Simulation summary

PBEsol+DMFT predicts that ordered Ta2.5Nb0.5C2 (space group P4/m) (at 1.5 GPa) has a largest long-lived d-shell local moment in the paramagnetic state of 0.084 μB, a largest unscreened (instantaneous) d-shell local moment of 1.663 μB and a quasiparticle mass renormalisation of 1.020. PBEsol+DMFT predicts that PdSe2 (space group Pnnm) has a largest long-lived d-shell local moment in the paramagnetic state of 0.090 μB, a largest unscreened (instantaneous) d-shell local moment of 0.890 μB and a quasiparticle mass renormalisation of 1.104. PBEsol+DMFT predicts that Lu2Ti2O7 (space group C2/m) (+1.5% uniaxial strain along [001]) has a largest long-lived d-shell local moment in the paramagnetic state of 0.040 μB and a largest unscreened (instantaneous) d-shell local moment of 1.195 μB. PBEsol+DMFT predicts that Ti2BiSb3 (space group Fmm2) has a largest long-lived d-shell local moment in the paramagnetic state of 0.099 μB, a largest unscreened (instantaneous) d-shell local moment of 1.652 μB and a quasiparticle mass renormalisation of 1.146. PBEsol+DMFT gives Hf2RhAu3 (space group P4mm) a largest long-lived d-shell local moment in the paramagnetic state of 0.093 μB, a largest unscreened (instantaneous) d-shell local moment of 1.189 μB and a quasiparticle mass renormalisation of 1.049. PBEsol+DMFT gives Sr2RuAlO6 (space group Fm-3m) (+1% biaxial strain in the (001) plane) (remark: not the ground state) a largest long-lived d-shell local moment in the paramagnetic state of 2.293 μB and a largest unscreened (instantaneous) d-shell local moment of 2.618 μB. PBEsol+DMFT gives MnGa (space group Pm-3m) a largest long-lived d-shell local moment in the paramagnetic state of 2.902 μB and a largest unscreened (instantaneous) d-shell local moment of 3.211 μB. PBEsol+DMFT gives Cr3VCN (space group Imm2) a largest long-lived d-shell local moment in the paramagnetic state of 0.427 μB, a largest unscreened (instantaneous) d-shell local moment of 2.046 μB and a quasiparticle mass renormalisation of 1.429. PBEsol+DMFT predicts that V4C2AsP3 (space group Pm) has a largest long-lived d-shell local moment in the paramagnetic state of 0.113 μB, a largest unscreened (instantaneous) d-shell local moment of 1.774 μB and a quasiparticle mass renormalisation of 1.138. PBEsol+DMFT gives CaPdO3 (space group P6_3mc) a largest long-lived d-shell local moment in the paramagnetic state of 0.027 μB and a largest unscreened (instantaneous) d-shell local moment of 1.105 μB. PBEsol+DMFT predicts that PdNi2Ga (space group P4/mmm) (-1.6% biaxial strain in the (110) plane) has a largest long-lived d-shell local moment in the paramagnetic state of 0.243 μB, a largest unscreened (instantaneous) d-shell local moment of 1.015 μB and a quasiparticle mass renormalisation of 1.902. PBEsol+DMFT predicts that KSrRhF6 (space group P312) has a largest long-lived d-shell local moment in the paramagnetic state of 0.016 μB and a largest unscreened (instantaneous) d-shell local moment of 0.782 μB. PBEsol+DMFT gives Mg2VO3 (space group Immm) a largest long-lived d-shell local moment in the paramagnetic state of 2.906 μB and a largest unscreened (instantaneous) d-shell local moment of 2.982 μB. PBEsol+DMFT gives K4PdPtS4 (space group Cm) a largest long-lived d-shell local moment in the paramagnetic state of 0.000 μB and a largest unscreened (instantaneous) d-shell local moment of 0.790 μB. PBEsol+DMFT gives Mg2YRu2 (space group I4/mmm) a largest long-lived d-shell local moment in the paramagnetic state of 0.423 μB, a largest unscreened (instantaneous) d-shell local moment of 1.486 μB and a quasiparticle mass renormalisation of 1.494. PBEsol+DMFT predicts that AgCu2InSe4 (space group I-42m) (on the lattice of AgCd2InSe4) has a largest long-lived d-shell local moment in the paramagnetic state of 0.027 μB, a largest unscreened (instantaneous) d-shell local moment of 0.382 μB and a quasiparticle mass renormalisation of 1.007.